Calculated properties

gas-phase reaction BH2(OSiMe3) → BH + SiMe3(OH); PBE0-D3(BJ) (remark: not checked against measurements; the saddle lies below the separated products); enthalpy of activation, ΔH‡, at T = 298 K for one step: 451.4 kJ mol⁻¹; one-step activation entropy at 298 K and 1 bar: 13 J/(mol K)
CdTe [F-43m], in shear on (111) along [11-2], other stresses relaxed; PBEsol; τ_true(γ = 42%): 1.82 GPa; τ_true(γ = 43.9%): 1.83 GPa; τ_true(γ = 45.5%): 1.82 GPa; τ_true(γ = 49%): 1.76 GPa
AlN (aluminum nitride) [P6₃mc], wurtzite phase, under uniaxial compressive stress in the [2-1-10] direction; r2SCAN (remark: past the first instability in r2SCAN; on a coarse k-mesh that may miss the band edges); band-gap energy at the highest point of the r2SCAN stress–strain curve: 0.00 eV
the gas-phase dissociative electron attachment e⁻ + Pd(hfac) → Pd⁻ + hfac, hfac: hexafluoroacetylacetonato; r²SCAN-D4//ωB97X-D3(BJ) (remark: not checked against measurements); thermochemical threshold at 0 K: 2.63 eV
Cl on O's site in amorphous In-Ga-Zn oxide (In:Ga:Zn = 2:1:1), at an O site originally bonded to In at 2.02 Å, In at 2.06 Å, In at 2.12 Å, Fermi level at the conduction band minimum, against ½Cl2 and ½O2; HSE06 (relaxed in HSE06) (remark: a learned potential made the glass; not checked against measurements; one site in one model; the ion has left its site, so it's more like an interstitial near a neutral vacancy); E_f (q = -1): 2.59 eV
Al₂O₃ (alumina) [R-3c], corundum structure, (0001)[-1100] shear, all other stress components relaxed; r2SCAN; τ_true(γ = 1.4%): 2.11 GPa; τ_true(γ = 3.5%): 5.29 GPa; τ_true(γ = 7%): 10.5 GPa; τ_true(γ = 10.5%): 15.2 GPa; τ_true(γ = 14%): 19.2 GPa; τ_true(γ = 17.5%): 22.0 GPa
wurtzite ZnO alloyed with Cd at 8.33% of the cation sites, fully relaxed, single Zn₄₄Cd₄O₄₈ SQS, single domain; r²SCAN+rVV10; frozen-ion piezoelectric stress coefficient e33: -0.68 C m⁻²; relaxed-ion minus clamped-ion piezoelectric constant e33: 2.05 C m⁻²; elastic constant C33 without internal-strain relaxation: 302 GPa
the aqueous cleavage of the Si-O bond of Si(OH)2F-OSi(OH)3 (a cluster model of SiO2) by water (helped by NH3), 3 further explicit waters, etchant at 1 mol/L, associative path; ωB97M-V/C-PCM//B3LYP-D4 (remark: this method missed its lab check; the change with temperature is unreliable); log10(k_Eyring/s⁻¹) per bond at 80 °C with 1 mol/L etchant: 4.5
β-silicon nitride [P6₃/m], vanadium at the Si position, 1 × 10^20 defects per cm^3, each with charge -1 and 2 unpaired electrons, no phonon scattering by free carriers; HSE06 (partly with r²SCAN force constants) + T-matrix and Boltzmann transport (remark: the same calculation in r2SCAN missed its lab check on dopants that give free carriers; the defect's scattering is probably a little low; leaves out scattering by the defect's spin or reorientation; this method makes the pure crystal's conductivity far too high); lattice thermal conductivity perpendicular to the c axis at 300 K: 67.1 W/m·K; phonon thermal conductivity parallel to the c-axis at T = 300 K: 121 W/m·K
InGaZnO₄ (amorphous, low density, 5.24 g/cm³), H atom (neighbours Zn at 1.76 Å (which has 4 O); nearest O at 2.49 and 2.56 Å) with the most spin in its sphere at interstitial H (charge 0; as H on metal; nearest metals Zn at 1.8 Å, In at 2.7 Å, In at 3.0 Å, Zn at 3.4 Å and Zn at 3.5 Å); LAK on r²SCAN geometries (remark: a learned potential made the glass; this form is never the stable one in HSE06); A_iso(¹H): 1067 MHz; principal value of A(¹H) with the smallest magnitude: 1065 MHz; intermediate-magnitude principal value of the ¹H hyperfine tensor: 1067 MHz; ¹H hyperfine interaction along the principal axis of strongest coupling: 1069 MHz
one added water molecule (whole or as two hydroxyls) in amorphous In-Ga oxide (In:Ga = 3:1), mean over sites beside voids; DD-PBE0 (remark: a learned potential made the glass; not checked against measurements, and a related check on crystals missed); E_2OH − E_molecule: -0.64 eV
fcc Ir Σ5 (210)[001] symmetric tilt grain boundary with Co segregant, dopant on Ir site, 6.05 dopant atoms/nm²; r2SCAN; smallest distance between an cobalt atom and any iridium atom: 2.32 Å; Bader-analysis charge state of the cobalt solute (negative = electrons gained): 0.54 e; expansion normal to the boundary relative to the clean boundary: -0.25 Å; magnetic moment at the Co solute site: 1.95 Bohr magnetons
a Si dangling bond (backed by three Si) near the interface of Al2O3 on Si(001), 0.9 Å into the Si from interface 1, the upper (001) face of Si against Al2O3, total charge 0, reaction: Si• + HF → Si-F + H; r²SCAN + harmonic transition-state theory (remark: one path at one site in one model; the released atom ends up bonded, not free; more than one step, with one saddle converged; only H's modes are counted; no tunnelling; not checked against measurements); H/D KIE for the reverse step at 125 °C: 2.1; H/D KIE for the reverse step at 400 °C: 1.7
CuAu-I ordered InGaAs₂ [P-4m2], Nb_Ga, net spin moment: 1 μB for charge +1, 2 μB for charge 0; HISS (remark: such values missed their lab check); Franck–Condon shift d_FC in charge state +1, from the geometry of charge state 0: 0.14 eV; Huang–Rhys factor for lattice relaxation after the charge-state change 0 → +1, evaluated in charge state +1: 6.4; effective phonon frequency ħΩ for charge state +1 in the +1/0 configuration coordinate diagram: 21 meV; Franck–Condon shift d_FC in charge state 0, from the geometry of charge state +1: 0.14 eV; Huang–Rhys factor for lattice relaxation after the charge-state change +1 → 0, evaluated in charge state 0: 6.5; effective phonon frequency ħΩ for charge state 0 in the +1/0 configuration coordinate diagram: 21 meV
2-atom nickel cluster supported on monolayer HfS₂ in the 1T phase, minimum-energy configuration found, non-reacted with the surface; rev-vdW-DF2 (remark: the same calculation in r2SCAN+rVV10 missed its lab check; the program warned about an electronic state); average energy per atom needed to remove all atoms of the cluster from the surface to vacuum as free atoms: 4.04 eV
isolated neutral K–Sb atom pair, zero of energy at infinitely separated atoms, lowest electronic state obtained; scalar-relativistic r²SCAN (remark: not checked against measurements); E_int at R = 1.2 Å: 79.71 eV; E_int at R = 1.3 Å: 54.72 eV; E_int at R = 1.4 Å: 37.49 eV; E_int at R = 1.5 Å: 25.73 eV; E_int at R = 1.6 Å: 17.76 eV; E_int at R = 1.8 Å: 8.651 eV
a-InGaZnO (In:Ga:Zn = 4:1:1), In atom (neighbours O at 2.12, 2.15, 2.17, 2.26 and 2.30 Å; nearest metal Ga at 3.23 Å; 1.9 Å from the defect) at an O vacancy holding one H (charge 0; as H on metal; the missing O was bonded to 3 In and 1 Zn; nearest metals In at 1.9 Å, Ga at 1.9 Å, In at 2.5 Å, In at 3.0 Å and Zn at 3.0 Å); r2SCAN (remark: a learned potential made the glass; the structure isn't a minimum in HSE06; it may ionize in a larger cell; this form is never the stable one in HSE06); N_s↑ − N_s↓ in the atom's PAW sphere: 0.041 electrons; p-electron spin moment of the atom within its PAW sphere: 0.040 electrons; d-projected spin population within the atomic PAW sphere: 0.011 electrons
(0001)-oriented wurtzite AlN between short-circuited (110)-oriented MoSi₂ electrodes, 8 cation planes thick, tetragonal MoSi2 strained to fit the film, abrupt single-domain model, polarized from bottom to top, with one N moved from the film's outermost layer into the electrode at the top interface, one per 75 Å², neutral cell; r²SCAN+rVV10 (remark: not checked against measurements; an electrode reconstructed); post-relaxation distance from the vacant lattice site to the closest N: 2.92 Å; post-relaxation distance from the vacant lattice site to the closest Mo: 2.68 Å; post-relaxation distance from the vacant lattice site to the closest Al: 1.90 Å; distance from the moved N to the nearest Si (after relaxation): 1.78 Å; distance from the moved N to the nearest Mo (after relaxation): 2.06 Å
Si₀.₅Ge₀.₅(100) surface with OH on the Si atom and H on the Ge atom of every dimer, on alternating sides of the dimer row, etch step (*Ge)2(*GeH)Si(OH) + HF(g) + HF(g) → (*Ge)2(*GeH)SiF + HF(g) + H2O(g) (HF replacing OH, with a second HF as the proton's relay), at the silicon atom that originally has one 1.66 Å Si-O bond and 2.39, 2.39 and 2.46 Å Si-Ge bonds, losing the 1.66 Å bond, 1.22 nm² per cell; r²SCAN+rVV10 (remark: one random arrangement of the alloy); final-state length of the newly formed Si–F bond: 1.61 Å
an antiparallel bilayer of HfSe2 in AbC CbA stacking, under a vertical pressure of 2 GPa, sites lettered from the bottom, anions in capitals; optB86b-vdW (remark: not checked against measurements; sensitive to the choice of valence shells); H − H(AbC AcB): 140.77 meV per unit cell; d_int (distance between the layers' facing atomic planes): 3.368 Å
electron-impact ion-pair formation from gas-phase Ni(CO)₃(PF₃) yielding Ni(CO)₃⁺ and PF₃⁻; PBE0-D3(BJ)//ωB97X-D3(BJ) (remark: not checked against measurements; the double hybrid and the other functionals disagree); thermochemical threshold at 0 K: 9.20 eV
Ru (ruthenium), Sn_Ru–Vac_Ru pair, at the global minimum of its migration energy profile; PBEsol (remark: a rival form or path lies close; this method missed its lab check); lowest eigenvalue of the elastic dipole tensor (positive for lattice expansion): 1.5 eV; intermediate eigenvalue of the elastic dipole tensor (positive for lattice expansion): 1.7 eV; P_1 (elastic dipole principal values ordered P_1 ≥ P_2 ≥ P_3, positive for dilatation of the crystal): 7.4 eV
Mo (molybdenum) [Im-3m], isolated 0.63 nm thick (100) slab, 4 atomic planes, ordered array of 10.1 F adatoms per nm² on the upper surface, at 300 K, current flow in the [001] direction; PBEsol on rescaled r²SCAN geometries (remark: not checked against measurements); conductance per unit width in the ballistic limit: 7.20 G₀/nm; area-normalized ballistic conductance: 0.891 ×10¹⁵ S/m²; per-area ballistic conductance ratio (G/A)/(G/A)_bulk: 0.679; conductivity normalised by its bulk value at the same constant τ: 0.439
gaseous TaCl3Br2⁻, doublet, anion of: dibromotrichlorotantalum; ωB97X-D3(BJ); stockholder (Hirshfeld) charge on Ta: 0.38 e; algebraically smallest Hirshfeld charge of an individual chlorine atom: -0.33 e; maximum Cl partial atomic charge (Hirshfeld): -0.22 e; algebraically smallest Hirshfeld charge of an individual bromine atom: -0.35 e; maximum Br partial atomic charge (Hirshfeld): -0.26 e; integrated spin density on the Ta atom (Hirshfeld partitioning): 0.78